Calculations on the BaTiO3–KTaO3 heterointerface on a (001) BaTiO3 substrate with a dielectric-dependent hybrid + SOC (remark: this method failed a lab check: barrier for electrons) yield a band offset CBM(KTaO3) − CBM(BaTiO3) of 0.168 eV.
With HSE06 + SOC, we obtain for the InxGa1−xAs (x = 0.3125)–AlxGa1−xAs (x = 0.9375) heterointerface on a (001) GaAs substrate a band offset CBM(Al0.9375Ga0.0625As) − CBM(In0.3125Ga0.6875As) of 0.437 eV, a band offset VBM(In0.3125Ga0.6875As) − VBM(Al0.9375Ga0.0625As) of 0.653 eV, a theoretical band gap Eg of In0.3125Ga0.6875As of 0.878 eV and a theoretical band gap Eg of Al0.9375Ga0.0625As of 1.97 eV.
With HSE06 + SOC, we obtain for the AlAs1−xSbx (x = 0.75)–Hg0.4375Cd0.5625S0.6875Te0.3125 heterointerface on a (110) InAs substrate (remark: this method failed a lab check: barrier for electrons) a band offset CBM(Hg0.4375Cd0.5625S0.6875Te0.3125) − CBM(AlAs0.25Sb0.75) of -1.35 eV.
With HSE06 + SOC, we obtain for In0.1875Al0.3125Ga0.5As0.75P0.25/InAs0.1875P0.8125 on InP(001) a band offset CBM(InAs0.1875P0.8125) − CBM(In0.1875Al0.3125Ga0.5As0.75P0.25) of -0.367 eV, a band offset VBM(In0.1875Al0.3125Ga0.5As0.75P0.25) − VBM(InAs0.1875P0.8125) of 0.229 eV, a theoretical band gap Eg of In0.1875Al0.3125Ga0.5As0.75P0.25 of 1.30 eV and a theoretical band gap Eg of InAs0.1875P0.8125 of 1.17 eV.
Calculations on the Ge–Si1−xGex (x = 0.6875) heterointerface on a (001) Si0.3125Ge0.6875 substrate with HSE06 + SOC yield a band offset CBM(Si0.3125Ge0.6875) − CBM(Ge) of -0.0923 eV, a band offset VBM(Ge) − VBM(Si0.3125Ge0.6875) of 0.324 eV, a theoretical band gap Eg of Ge of 0.699 eV and a theoretical band gap Eg of Si0.3125Ge0.6875 of 0.931 eV.
With HSE06 + SOC, we obtain for Zn0.0625Cd0.9375Te/Cd0.6875Mg0.3125S0.25Te0.75 on CdTe(001) a band offset CBM(Cd0.6875Mg0.3125S0.25Te0.75) − CBM(Zn0.0625Cd0.9375Te) of 0.00937 eV, a band offset VBM(Zn0.0625Cd0.9375Te) − VBM(Cd0.6875Mg0.3125S0.25Te0.75) of 0.217 eV, a theoretical band gap Eg of Zn0.0625Cd0.9375Te of 1.27 eV and a theoretical band gap Eg of Cd0.6875Mg0.3125S0.25Te0.75 of 1.50 eV.
Calculations on the Hg0.375Cd0.125Mg0.5Te–HgxCd1−xTe (x = 0.6875) heterointerface on a (001) CdTe substrate with HSE06 + SOC yield a band offset CBM(Hg0.6875Cd0.3125Te) − CBM(Hg0.375Cd0.125Mg0.5Te) of -0.780 eV, a band offset VBM(Hg0.375Cd0.125Mg0.5Te) − VBM(Hg0.6875Cd0.3125Te) of -0.429 eV, a theoretical band gap Eg of Hg0.375Cd0.125Mg0.5Te of 1.31 eV and a theoretical band gap Eg of Hg0.6875Cd0.3125Te of 0.105 eV.
Calculations on the InAs1−xSbx (x = 0.5625)–InSb heterointerface on a (001) In0.5625Al0.4375Sb substrate with HSE06 + SOC (remark: a layer has next to no gap) yield a band offset CBM(InSb) − CBM(InAs0.4375Sb0.5625) of 0.412 eV, a band offset VBM(InAs0.4375Sb0.5625) − VBM(InSb) of -0.270 eV, a theoretical band gap Eg of InAs0.4375Sb0.5625 of -0.0284 eV and a theoretical band gap Eg of InSb of 0.114 eV.
With HSE06 + SOC, we obtain for the ZnxCd1−xSe (x = 0.5)–Cd0.375Mg0.625S0.25Se0.375Te0.375 heterointerface on a (001) InP substrate a band offset CBM(Cd0.375Mg0.625S0.25Se0.375Te0.375) − CBM(Zn0.5Cd0.5Se) of 0.489 eV, a band offset VBM(Zn0.5Cd0.5Se) − VBM(Cd0.375Mg0.625S0.25Se0.375Te0.375) of -0.305 eV, a theoretical band gap Eg of Zn0.5Cd0.5Se of 1.75 eV and a theoretical band gap Eg of Cd0.375Mg0.625S0.25Se0.375Te0.375 of 1.94 eV.
With HSE06 + SOC, we obtain for the AlAs–GaP heterointerface on a (001) AlP substrate a band offset CBM(GaP) − CBM(AlAs) of 0.416 eV, a band offset VBM(AlAs) − VBM(GaP) of 0.0675 eV, a theoretical band gap Eg of AlAs of 1.67 eV and a theoretical band gap Eg of GaP of 2.15 eV.
With HSE06 + SOC, we obtain for the AlP–InxAl1−xAs (x = 0.0625) heterointerface on a (001) GaAs substrate a band offset CBM(In0.0625Al0.9375As) − CBM(AlP) of 0.457 eV, a band offset VBM(AlP) − VBM(In0.0625Al0.9375As) of -0.420 eV, a theoretical band gap Eg of AlP of 1.89 eV and a theoretical band gap Eg of In0.0625Al0.9375As of 1.92 eV.
With HSE06 + SOC, we obtain for the Si1−xGex (x = 0.3125)–Ge heterointerface on a (110) Si substrate a band offset CBM(Ge) − CBM(Si0.6875Ge0.3125) of 0.0773 eV, a band offset VBM(Si0.6875Ge0.3125) − VBM(Ge) of -0.752 eV, a theoretical band gap Eg of Si0.6875Ge0.3125 of 0.848 eV and a theoretical band gap Eg of Ge of 0.173 eV.